{"formula": "Hg1 Te3 Zn2", "sg": "Cc", "case": "H at an interstitial site", "xc": "r2SCAN+rVV10, against HSE06's band edges", "defect's donor level, below the conduction-band bottom [eV]": 0.47, "defect's acceptor level, above the valence-band top [eV]": 0.96, "defect's deepest level, from the nearer band edge [eV]": 0.47, "formation energy of interstitial H⁺ at the valence-band top [eV]": 1.13}
{"formula": "Co1 Ga1 Ni2 Ti2", "sg": "P-3m1", "xc": "r²SCAN", "calculated band gap [eV]": 0.00}
{"formula": "HfMn2N", "sg": "P4/nmm", "xc": "r²SCAN", "formation energy [eV/atom]": -0.93}
{"formula": "Bi1 In1 O6 Sr2", "sg": "P2_1/c", "xc": "r2SCAN+rVV10", "formation energy [eV/atom]": -2.23}
{"formula": "Ag2 Al3 Au4 Ga3 O12", "sg": "C2/m", "xc": "r²SCAN", "remark": "no self-trapped carrier was found", "electron self-trapping energy [eV]": 0.00}
{"formula": "In5 K1 Mg3 Te12", "sg": "P1", "xc": "r2SCAN+rVV10", "formation energy [eV/atom]": -0.59}
{"formula": "Hf5 N4 Pb2", "sg": "R-3m", "xc": "r²SCAN", "volume [Å³/atom]": 16.1}
{"formula": "Hf5SiN3", "sg": "P3m1", "xc": "r²SCAN", "formation energy [eV/atom]": -1.35}